{"formula": "amorphous In-Ga-Zn-O (In:Ga:Zn = 5:1:3)", "case": "O atom (bonded to 2 In and 1 Ga; 3.08 Å from the defect) at an O vacancy holding one H (charge +1; as H on metal; the missing O was bonded to 2 In and 2 Zn; nearest metals Zn at 1.9 Å, Zn at 2.0 Å, In at 2.2 Å, In at 2.4 Å and Ga at 3.3 Å)", "xc": "r2SCAN meta-GGA", "remark": "not checked against measurements; a learned potential made the glass; without the cell's charged background, about 0.2 eV higher per unit of positive charge; with the core hole its sign may differ", "initial-state O 1s binding-energy shift (relative to its element's mean in the defect-free film) [eV]": 0.04, "initial-state O 1s binding-energy shift (relative to the same atom without the defect) [eV]": -0.12}
{"formula": "non-crystalline InGaZnO4 formed by cooling at 3 kelvin per picosecond", "case": "O atom (bonded to 1 In, 1 Ga and 2 Zn; to 1 In and 2 Zn without the defect; 3.61 Å from the defect) at interstitial H (charge +1; as a hydroxyl; nearest metals Ga at 2.3 Å, Ga at 2.6 Å, In at 2.8 Å, Zn at 2.9 Å and In at 3.0 Å)", "xc": "r2SCAN meta-GGA", "remark": "not checked against measurements; a learned potential made the glass; includes a lasting rearrangement of the glass; without the cell's charged background, about 0.2 eV higher per unit of positive charge; with the core hole its sign may differ", "initial-state O 1s binding-energy shift (relative to its element's mean in the defect-free film) [eV]": 0.17, "initial-state O 1s binding-energy shift (relative to the same atom without the defect) [eV]": 1.10}
{"formula": "amorphous Ga-Zn oxide (Ga:Zn = 1:5)", "case": "O atom (bonded to 4 Zn; 2.97 Å from the defect) (the lower in shift of 2 such) at an O vacancy with one H 2.3 Å away (charge -1; as H on metal; the missing O was bonded to 1 Ga and 3 Zn; the metals nearest to the vacant site are Zn at 1.3 Å, Ga at 1.5 Å, Zn at 2.0 Å, Zn at 2.4 Å and Zn at 3.5 Å)", "xc": "r2SCAN meta-GGA", "remark": "not checked against measurements; a learned potential made the glass; metals trap two of the electrons, and in HSE06 such forms are almost never as stable as charge +1; without the cell's charged background, about 0.2 eV higher per unit of positive charge; with the core hole its sign may differ", "initial-state O 1s binding-energy shift (relative to its element's mean in the defect-free film) [eV]": 0.22, "initial-state O 1s binding-energy shift (relative to the same atom without the defect) [eV]": 0.11}
{"formula": "a-InGaO (In:Ga = 1:2)", "case": "O atom (neighbours Ga at 1.92 Å (which has 5 O), In at 2.13 Å (6 O), In at 2.20 Å (5 O); 3.28 Å from the defect) at an O vacancy holding one H (charge -1; as H on metal; the missing O was bonded to 2 In and 2 Ga; nearest metals In at 1.8 Å, Ga at 2.0 Å, In at 2.1 Å, Ga at 2.5 Å and Ga at 3.7 Å)", "xc": "r2SCAN meta-GGA", "remark": "not checked against measurements; a learned potential made the glass; metals trap two of the electrons, and in HSE06 such forms are almost never as stable as charge +1; without the cell's charged background, about 0.2 eV higher per unit of positive charge; with the core hole its sign may differ", "initial-state O 1s binding-energy shift (relative to its element's mean in the defect-free film) [eV]": -0.68, "initial-state O 1s binding-energy shift (relative to the same atom without the defect) [eV]": -0.37}
{"formula": "a-GaZnO (Ga:Zn = 5:1)", "case": "O atom (bonded to 3 Ga; 2.68 Å from the defect) at interstitial H (charge -1; as H on metal; nearest metals Zn at 1.7 Å, Ga at 1.7 Å, Zn at 2.8 Å, Ga at 3.1 Å and Ga at 3.1 Å)", "xc": "r2SCAN meta-GGA", "remark": "not checked against measurements; a learned potential made the glass; usually not the lowest form at this charge; without the cell's charged background, about 0.2 eV higher per unit of positive charge; with the core hole its sign may differ", "initial-state O 1s binding-energy shift (relative to its element's mean in the defect-free film) [eV]": -0.34, "initial-state O 1s binding-energy shift (relative to the same atom without the defect) [eV]": -0.31}
{"formula": "amorphous In-Ga-Zn-O (In:Ga:Zn = 1:2:1)", "case": "O atom (bonded to 1 In, 1 Ga and 1 Zn; 2.64 Å from the defect) at interstitial H (charge -1; as a hydroxyl; nearest metals In at 2.5 Å, Zn at 2.6 Å, In at 2.7 Å, In at 2.7 Å and Zn at 2.8 Å)", "xc": "r2SCAN meta-GGA", "remark": "not checked against measurements; a learned potential made the glass; it may ionize in a larger cell; metals trap two of the electrons, and in HSE06 such forms are almost never as stable as charge +1; includes a lasting rearrangement of the glass; without the cell's charged background, about 0.2 eV higher per unit of positive charge; with the core hole its sign may differ", "initial-state O 1s binding-energy shift (relative to its element's mean in the defect-free film) [eV]": -0.35, "initial-state O 1s binding-energy shift (relative to the same atom without the defect) [eV]": 0.27}
{"formula": "a-GaZnO (Ga:Zn = 1:1)", "case": "O atom (bonded to 2 Ga and 1 Zn; 2.80 Å from the defect) at an O vacancy (charge +2; the missing O was bonded to 2 Ga and 1 Zn; nearest metals Ga at 2.0 Å, Ga at 2.1 Å, Zn at 2.5 Å, Ga at 3.3 Å and Ga at 3.4 Å)", "xc": "r2SCAN meta-GGA", "remark": "not checked against measurements; a learned potential made the glass; without the cell's charged background, about 0.2 eV higher per unit of positive charge; with the core hole its sign may differ", "initial-state O 1s binding-energy shift (relative to its element's mean in the defect-free film) [eV]": 0.24, "initial-state O 1s binding-energy shift (relative to the same atom without the defect) [eV]": 0.46}
{"formula": "a-Ga2O3", "case": "O atom (bonded to 3 Ga; 2.46 Å from the defect) at an O vacancy (charge +2; the missing O was bonded to 4 Ga; nearest metals Ga at 2.1 Å, Ga at 2.2 Å, Ga at 2.3 Å, Ga at 2.5 Å and Ga at 3.4 Å)", "xc": "r2SCAN meta-GGA", "remark": "not checked against measurements; a learned potential made the glass; without the cell's charged background, about 0.2 eV higher per unit of positive charge; with the core hole its sign may differ", "initial-state O 1s binding-energy shift (relative to its element's mean in the defect-free film) [eV]": 0.23, "initial-state O 1s binding-energy shift (relative to the same atom without the defect) [eV]": 0.76}